We ran DFT-HSE06 on interstitial Ni in rutile MgF2 [P42/mnm] and found that its nearest-neighbour distance d_NN of Ni (neighbour: F), charge +2 is 1.90 angstrom, its nearest-neighbour distance d_NN of Ni (neighbour: F), charge +1 is 1.92 angstrom, its nearest-neighbour distance d_NN of Ni (neighbour: F), charge 0 is 1.83 angstrom and its nearest-neighbour distance d_NN of Ni (neighbour: F), charge -1 is 2.17 angstrom.